First-principles data

| Crystal | Space group | System | Functional | Remark | Result |
|---|---|---|---|---|---|
| H/Si(110) at a coverage of one H on every top-layer Si atom | - | etch step (*Si)(*SiH)2SiF + HF(g) + NH3(g) → (*SiH)2SiF2 + *SiH + NH3(g) (HF breaking the Si-Si back bond, with NH3 as the proton's relay), 1.25 nm² surface cell | HSE06-D3(BJ)//r²SCAN+rVV10 with a ωB97M-V cluster correction | not checked against measurements | co-adsorption energy of the two reactant molecules (negative if bound) -0.86 eV; ΔE (separated reactants → separated products) -1.02 eV; energy of the adsorbed products relative to the separated reactants -1.20 eV; desorption energy of the gas-phase product 0.19 eV |
| amorphous Ga-Zn oxide (Ga:Zn = 1:1) | - | O atom (bonded to 2 Ga and 1 Zn at 1.84 to 1.95 Å), defect-free, quenched sample 4 | r2SCAN | such values missed their lab check; a learned potential made the glass | C_Q(¹⁷O) 4.62 MHz; quadrupolar asymmetry 0.39 |
| gas-phase dissociative ionization e⁻ + WOCl₄(thf) → WCl₄(thf) + O⁺ + 2 e⁻ | - | thf: tetrahydrofuran | PBE0-D3(BJ)//ωB97X-D3(BJ) | not checked against measurements | Eth (thermochemical, 0 K) 19.61 eV |
| uncovered (0001) face of cobalt | - | band of the antisymmetric Mo-Cl stretch of Cl bonded to Co and Mo (one mode per cell) at the reacting site after the step MoOCl4 → MoOCl3* + Cl*, cell area 0.8 nm² | rev-vdW-DF2 | not checked against measurements; the product may have lower forms | absolute IR intensity A per cell (E-field perpendicular to the surface) 0.0 km/mol |
| zircon-type HfSiO₄ | - | migration of the Fe interstitial, path: the lowest for long-range travel along one line, charge 0 | r2SCAN | the supercell may bias an open shell's anisotropy; not checked against measurements | lowest eigenvalue of the saddle-point elastic dipole tensor relative to the orientation-averaged ground state (positive for lattice expansion) 0.3 eV; intermediate principal value of the saddle-point elastic dipole tensor relative to the orientation-averaged ground state (positive = expansive) 1.0 eV; max. principal value of the migration dipole tensor, transition state minus orientational average of the ground state (> 0 for expansion) 4.2 eV |
| amorphous GeS2 | - | reaction Ge-S + HCl → Ge-Cl + H-S of one molecule with one Ge-S bond, at one 2.35 Å bond picked for a low transition state, with the attacked Ge bonded to 2 S, and the leaving S to 2 Ge at an angle of 83° to the bond | r²SCAN on r²SCAN+rVV10 geometries | barely checked against measurements; a learned potential made the glass; probably about 0.2 eV too low, to judge by coupled cluster on molecules; the attacked bond doesn't fully break | reaction barrier measured from the free molecule and the empty glass 0.16 eV |
| Ge(100)-(2×1):H with H–Ge–Ge–H dimers | - | surface Ge atom (bonded to H and 2 Ge, and to In of the adsorbate; 0.2 Å above the adsorbate-free surface's top heavy atom) beside reacted InMe3 (split into C2H6In (on Ge) and CH3 (on Ge)), 0.78 nm⁻² coverage | HSE06 ΔSCF on r²SCAN+rVV10 geometries | its lab check passed, but had no case like this; a 3p hole stands in for the 3d one; other products may be lower | Ge 3d5/2 binding energy (referenced to the vacuum level of the adsorbate-free surface, calibrated to one measured line) 33.64 eV; ΔEB(Ge 3d5/2) relative to the substrate line -0.06 eV |
| AlN(0001) with 75% F coverage relative to the top-layer Al sites | - | surface F atom (bonded to Al; 0.1 Å below the adsorbate-free surface's top heavy atom; one of 3 alike) beside reacted HBr (split into Br (on Al) and H (on F)), 1.00 nm⁻² coverage | HSE06 ΔSCF on r²SCAN+rVV10 geometries | its lab check passed, but had no case like this; the slab has an unscreened polarization field; the slab's own field lowers the top's lines by roughly 0.55 eV against the substrate's; other products may be lower | F 1s binding energy (referenced to the vacuum level of the adsorbate-free surface, calibrated to one measured line) 690.41 eV |
| unsupported 6-cation-layer ZrO₂ (001) slab cleaved from the monoclinic P21/c phase | - | dopants in the second cation layer: 2 Sm for Zr and 1 O vacancy in a bare 2×1 cell of 54 Å² | r²SCAN+rVV10 | not checked against measurements; includes a lasting rearrangement of the host | energy of solution of Sm from cubic bixbyite Sm₂O₃, releasing monoclinic ZrO₂ -0.211 eV per Sm; Δ(E_vac,near − E_vac,far) on doping (faces near to and far from the dopants) -0.52 eV |
| clean Ta(110) single-crystal surface | - | ordered monolayer of the carboxylic acid C19H38O2 (R-COOH → RCOO* + ½ H2, R = octadecyl) | BEEF-vdW on rev-vdW-DF2 geometries | this kind of calculation missed its lab check; at one density or more, a carboxylate has bent over, and binds through its carbon too | energetically most favorable coverage on a per-molecule basis (out of 3.72, 4.35 and 5.21) 3.72 molecules/nm² |
| 4H-SiC | P63mc | Ga on Si's site next to a vacancy of Si, on the hexagonal site of Si and the quasi-cubic site of Si, net spin 3 μB at charge -2 and 2 μB at charge -3 | HSE06 | the spin is unsure; the pair isn't bound at some charges; such energies were too low in their lab check | photon energy of vertical emission on electron capture at charge -2, if radiative 0.16 eV; vertical photoionization energy for electron emission from charge state -3 0.82 eV; vertical PL energy, valence band hole captured by the defect at q = -3 2.32 eV; Franck-Condon photoionization energy for hole release from charge -2 2.98 eV |
| amorphous In-Ga-Zn-O (In:Ga:Zn = 1:3:6) | - | O atom (bonded to 2 Ga and 1 Zn; 3.74 Å from the defect) at interstitial H (charge +1; as a hydroxyl; nearest metals Zn at 2.2 Å, Zn at 2.4 Å, Ga at 2.4 Å, In at 2.7 Å and Zn at 2.8 Å) | HSE06 on r²SCAN geometries | such values missed their lab check; a learned potential made the glass | C_Q(¹⁷O) 4.07 MHz |
| In_Hf point defect close to the interface of amorphous HfO₂ on amorphous InGaZn₄O₇ | - | 1.1 Å from interface 2 into the amorphous HfO₂ layer, 6 O neighbours, Fermi level at the valence-band maximum of amorphous InGaZn₄O₇, elemental references tetragonal In and hcp Hf | HISS | one site in one model; not converged with the cell's size; a hybrid's energy for a metal is a doubtful reference; not checked against measurements | formation energy (q = -1) 9.56 eV |
| Ga₂O₃ in the amorphous phase | - | O atom (bonded to 3 Ga; 3.33 Å from the defect) at an O vacancy (charge +2; the missing O was bonded to 3 Ga; nearest metals Ga at 1.9 Å, Ga at 2.1 Å, Ga at 2.4 Å, Ga at 3.5 Å and Ga at 3.5 Å) | HSE06 on r²SCAN geometries | such values missed their lab check; a learned potential made the glass | C_Q(¹⁷O) 5.86 MHz |
| the aqueous cleavage of the Si-O bond of Si(OSiH3)3-OH (a cluster model of SiO2) by water (helped by ethylenediamine) | - | 3 further explicit waters, etchant at 1 mol/L, a second alternative to the lowest path found, associative path | LC-ωPBE-D3(BJ)/SMD//B3LYP-D4 | this method missed its lab check | Δ‡G at 25 °C (greatest increase from the reactants or any preceding local minimum) 63.3 kJ mol⁻¹ |
| amorphous silicon oxycarbide with 9% C and no H (modelled as Si42C10O64) | - | reaction Si-C + H2S → Si-SH + H-C of one molecule with one Si-C bond, at one 1.97 Å bond picked for a low product, with the attacked Si bonded to 3 O and 1 C, and the leaving C to 4 Si at angles of 100°, 110° and 111° to the bond | r²SCAN+rVV10 | barely checked against measurements; the glass is a bond-switching model; probably about 0.2 eV too low, to judge by coupled cluster on molecules; the highest of 2 saddles | reaction barrier measured from the free molecule and the empty glass 1.81 eV; ΔE‡ relative to the molecule's lowest minimum beside the bond 2.26 eV |